Crystal; Space group; Case; Theory; Largest persistent d-electron local moment in the paramagnet [μ_B]; Largest equal-time local magnetic moment of any d shell [μ_B]; Mass enhancement factor
Al₃PtNi₂; No. 156; +1% biaxial strain in the (10-10) plane, other dimensions held; PBEsol+DMFT; 0.104; 0.985; 1.228